DFT results

CaB2Se4 in No. 66, keeping the CaB2S4 lattice
functional: MS-PBEl
electron effective mass m*: 0.43 m_0

AlGa2N3 in P-3m1
functional: rev-vdW-DF2
electron effective mass m*: 0.21 m_0

RbTaP2O8 in No. 12, +0.5% [001] uniaxial strain
functional: PBEsol
remark: doubtful
electron effective mass m*: 1.19 m_0

ZrMoWO8 in No. 8, -0.75% [010] uniaxial strain
functional: HSE06
electron effective mass m*: 0.86 m_0

C8H8N2S2 in No. 15, at a pressure of 3 GPa
functional: rVV10
remark: doubtful
electron effective mass m*: 1.32 m_0

Sr2Ca2Sb2S in No. 139, shear strain of +2.25% between the [001] and [110] directions
functional: HSE06
electron effective mass m*: 0.28 m_0

Ba2Ag2Te2Se in No. 12
functional: r2SCAN+D3(BJ)
remark: doubtful
electron effective mass m*: 0.53 m_0

BeCd2Te2Se in Cm
functional: mBEEF
electron effective mass m*: 0.15 m_0